Computed values

| compound | space group | case | theory | remark | substitution energy [eV] |
|---|---|---|---|---|---|
| B2NP | No. 8 | Si_N center (site 1 of 3), 1 in every 8 substituted | MACE-MPA-0 (machine-learned potential) | - | 1.73 |
| InAl2P2As | P3m1 | O substituting for P (next to 1 Al and 3 In), 1 in 8 | PBE+D3(BJ) | doubtful: it includes the strain energy of another functional's geometry | -1.95 |
| BiS3Sb3Te3 | - | Mg_Sb center (site 2 of 3) in a sheet, 1 in every 6 substituted | r²SCAN | - | -1.64 |
| Al2As3GaInSb | No. 6 | Si_Sb center, 1 in every 4 substituted | PBEsol | - | 0.46 |
| B2FeNi | No. 38 | Cu_Fe center, 1 in every 6 substituted | PET-OMat-S (machine-learned potential) | - | 1.35 |
| SiO2 | I-4 | Ge substituting for Si, 1 in 12 | PBE | - | 3.72 |
| L12 HfIr3 | - | Zr_Hf center, 1 in every 8 substituted | PET-OMat-S (machine-learned potential) | - | 0.22 |
| S7SeW4 | No. 156 | Ta_W center (site 1 of 4), 1 in every 16 substituted | PET-OMat-S+D3(BJ) (machine-learned potential) | - | -0.83 |
| Hf3N8Si3 | No. 146 | Ge_N center (next to 2 Si), 1 in every 16 substituted | PBEsol | doubtful: it includes the strain energy of another functional's geometry | 4.80 |
| MnSe | No. 166 | Ga_Mn center, 1 in every 14 substituted | PET-OMat-S (machine-learned potential) | - | -0.13 |
| C3Nb2Ta2 | No. 160 | Mo_Nb center (3-fold site), 1 in every 8 substituted | r²SCAN+rVV10 | - | 0.91 |
| molybdenite (MoS2) | No. 194 | P_S center, doped at 1 in 16, biaxially strained by +0.75% in the (0001) plane | optB88-vdW | doubtful: it includes the strain energy of another functional's geometry | 1.98 |
| AsLuO4 | No. 141 | Mo_As center, 1 in every 8 substituted | PBEsol | doubtful | -0.69 |
| Cd2SeTe | No. 156 | Bi_Te center, 1 in every 9 substituted | r²SCAN+D3(BJ) | doubtful: it includes the strain energy of another functional's geometry | 2.15 |
| S7SeSn4 | No. 160 | Cl_S center (site 2 of 3), 1 in every 14 substituted | TPSS | doubtful: it includes the strain energy of another functional's geometry | -0.23 |
| As5In6Sb | No. 6 | Se_As center (site 4 of 5), 1 in every 10 substituted | r²SCAN+rVV10 | doubtful: it includes the strain energy of another functional's geometry | 0.00 |
| Al10MoW | No. 149 | Cd_Al center (site 2 of 5), 1 in every 30 substituted | PBE | - | 1.44 |
| 1H-AlCaSi | No. 187 | Ge_Si center, 1 in every 8 substituted | PBE | - | -0.17 |
| GeSb2Se4 | No. 160 | As_Se center (next to 6 Sb), 1 in every 16 substituted | rev-vdW-DF2 | doubtful | 0.89 |
| GeMgP2 | No. 33 | Ga_Ge center, 1 in every 8 substituted | r²SCAN | - | 0.32 |
| 1T-S2Ta | - | Br_S center, 1 in every 18 substituted | PBE | doubtful: it includes the strain energy of another functional's geometry | -0.14 |
| Ga2InSb3 | No. 156 | Te_Sb center (next to 3 Ga and 1 In), 1 in every 12 substituted | PBEsol | doubtful: it includes the strain energy of another functional's geometry | 0.05 |
| O6Pb2SnTi | No. 99 | Sc_Sn center, 1 in every 4 substituted | PBEsol | - | -3.53 |
| C4Ti3W | No. 166 | Zr_Ti center (site 2 of 2), 1 in every 12 substituted | rVV10 | doubtful: it includes the strain energy of another functional's geometry | 0.49 |